Calculated properties

rVV10 gives a (11-20)-oriented rhombohedral MgN2Zr surface in R-3m (8.0 Å thin film) an ionization potential of 4.0 eV.